With LDA, we obtain for AgInSeS (I2_12_12_1) (remark: doubtful: it includes the strain energy of another functional's geometry) an energy of mixing from AgInSe2 and AgInS2 in the I-42d structure of 3.161 meV/atom.